First-principles data

Compound & Case & Method & Remark & Result \\
\hline
amorphous SiO2 with 4.1 OH per nm² & MoCl5 adsorbed on a full inhibitor layer of butylphosphonic acid (bound by BuPO3H2 + OH* → PC4H10O3* + H2O; 3.4 per nm²), 1.45 nm² cell, gas at 10 Pa & transition-state theory on r2SCAN+rVV10 & not checked against measurements; one patch of a glass that a learned potential made; the slab has a lower form; with estimated vibrations & log10 of the equilibrium fractional coverage by the intact molecule, ignoring reactions (400 °C) -8.4 \\
gaseous HfBr & name: hafnium monobromide & ωB97X-D3(BJ) & - & zero-point energy 0.016 eV; harmonic wavenumber 263 cm-1 \\
the reaction WOCl4* + H* → WOCl3* + HCl* on Si-terminated tetragonal WSi2(112) & - & RPBE//rev-vdW-DF2 & this method puts whole depositions too far uphill; the surface itself rearranges & reaction energy (each species adsorbed separately) 0.78 eV \\
non-crystalline TiO2 with 4.1 surface OH groups per square nanometer & reaction O-[C6H11]* + MoCl5 → O-MoCl4* + [C6H11]Cl at a full inhibitor layer of 3-hexyne (bound by hexyne + H* → C6H11*; 2.7 per nm²), 1.46 nm² surface unit cell & r2SCAN+rVV10 & not checked against measurements; an unconfirmed saddle; one patch of a glass that a learned potential made & transition-state energy (relative to the separated reactants) 0.30 eV; activation barrier (from the adsorbed state) 1.29 eV \\
beta-trisilicon tetranitride & nitrogen-on-silicon antisite, N↑ − N↓ equivalent to 0 μB at q = -1 and 1 μB at q = -2 & DD-r2SCAN & such values missed their lab check & relaxation energy (charge -1, from the geometry of charge -2) 1.22 eV; Huang Rhys factor (charge -1, from the geometry of charge -2) 15; effective phonon energy (charge -1, along the -1/-2 configuration coordinate) 75 meV; relaxation energy (charge -2, from the geometry of charge -1) 1.16 eV; Huang Rhys factor (charge -2, from the geometry of charge -1) 14; effective phonon energy (charge -2, along the -1/-2 configuration coordinate) 75 meV \\
elementary step Ta(CH3)2* + * → Ta(CH3)* + CH3* on Al-terminated Al3Ta(110) & - & RPBE//rev-vdW-DF2 & the saddle has no imaginary mode on a rigid slab & activation barrier from the adsorbed reactant 0.86 eV \\
outward H diffusion at Rh(100) & 1.7 H/nm², subsurface (≤ 2.15 Å deep) → surface, most stable site of each, w/o tunneling & rev-vdW-DF2 + harmonic transition-state theory & - & log10 of the rate constant in s⁻¹ (200 °C) 9.1; log10 of the rate constant in s⁻¹ (300 °C) 9.8; log10 of the rate constant in s⁻¹ (400 °C) 10.2 \\
gas-phase reaction As(NHtBu)3 → As(NH2)(NHtBu)2 + Me2C=CH2 & - & CCSD(T)//PBE0-D3(BJ) & not checked against measurements & reaction enthalpy at 298 K 69.7 kJ/mol \\
glassy Y2O3 & reaction Y-O + HF → Y-F + H-O of one molecule with one Y-O bond, at one representative 2.25 Å Y–O bond, attacked Y coordinated by 6 O, leaving O by 4 Y at 97°, 100° and 149° to that bond & PBE0-D3(BJ) on r2SCAN+rVV10 geometries & a learned potential made the glass; the molecule falls apart with no barrier; the attacked bond doesn't fully break & calculated gap of the cell at Γ (in the product) 6.03 eV \\
the reaction CpH* → (Cp)* + H* on W(110) & - & RPBE//rev-vdW-DF2 & not checked against measurements & reaction energy (each species adsorbed separately) -0.56 eV \\
bare Mo(110) versus amorphous Si3N4 with 4.3 NH2 and 4.3 NH per nm² & initial uptake of MoCl5 after the inhibitor methanesulfonic acid (100 Pa; a full layer wherever it stays), precursor at 10 Pa & transition-state theory on rev-vdW-DF2//r2SCAN+rVV10 (no better than guessing on published processes) & this method missed its lab check on sticking probabilities; first steps on ideal surfaces, not a film's selectivity; one patch of a glass that a learned potential made; the limits are for a further step that takes 1 s or no time; the slab has a lower form; this approach missed its lab check on selectivity; uptake on Mo(110) is rough; uptake on Si3N4 is rough & lower limit of log10 of the uptake rate on Mo(110) over that on Si3N4 (250 °C) 0.9; lower limit of log10 of the uptake rate on Mo(110) over that on Si3N4 (400 °C) -2.1; lower limit of log10 of the uptake rate on Mo(110) over that on Si3N4 (550 °C) -3.9; upper limit of log10 of the uptake rate on Mo(110) over that on Si3N4 (250 °C) 12.7; upper limit of log10 of the uptake rate on Mo(110) over that on Si3N4 (400 °C) 10.1; upper limit of log10 of the uptake rate on Mo(110) over that on Si3N4 (550 °C) 8.5 \\
rutile TiO2 with 2 Ti replaced by Ga and 1 oxygen vacancy in a supercell of 8 formula units & most stable configuration considered, (110) epilayer with 0% biaxial strain, P1 symmetry, undistorted rutile axes ordered so that a ≤ b & GGA-PBEsol & not checked against measurements; functionals disagree on whether it's polar; for one orientation of the dopants; undoped rutile TiO2 comes out much too soft; includes local shifts around the defects & mean polar displacement of Ti along a 0.074 Å; mean polar displacement of Ti along b 0.049 Å; mean polar displacement of Ti along c 0.074 Å \\
aqueous half-reaction [VOF2(OH)(H2O)2] + e⁻ ⇌ [VOF2(OH)(H2O)]⁻ + H2O & - & r2SCAN-D4/SMD//B3LYP-D4 with no outer waters and a literature proton hydration energy & the same calculation in ωB97M-V/SMD missed its lab check; the method's mean absolute error on like measurements is 0.26 V & standard reduction potential vs SHE 0.14 V \\
pristine molybdenum (110) substrate & O atom (bonded to H and C, and to Mo of the surface; donating an H bond to O) of intact adsorbed acetylacetone (enol), 0.89 nm⁻² coverage & r2SCAN+rVV10 & - & bond length O-H 1.00 Å; bond length O-C 1.45 Å; bond length O-Mo (to the surface) 2.22 Å; hydrogen-bond length from H to its acceptor (donated to O) 1.65 Å; height above the adsorbate-free surface's top heavy atom 2.2 Å \\
elementary step PH2* → PH* + H* on Si-terminated MoSi2(10-11) (hexagonal phase) & - & rev-vdW-DF2 & this method missed its lab check; the surface itself rearranges; the saddle is mainly another motion than the bond's breaking & activation barrier from the adsorbed reactant 0.77 eV \\
amorphous oxide with a metal composition of In:Ga:Zn = 3:1:2 & O atom (bonded to 2 In and 2 Zn; 3.32 Å from the defect) at an O vacancy holding one H (charge +1; as H on metal; the missing O was bonded to 3 In and 1 Ga; nearest metals In at 2.0 Å, In at 2.2 Å, In at 2.3 Å, Ga at 2.8 Å and Zn at 3.2 Å) & LAK on r2SCAN geometries & such values missed their lab check; a learned potential made the glass; the sign means little, as η is near 1 & quadrupole coupling C_Q of ¹⁷O 2.43 MHz \\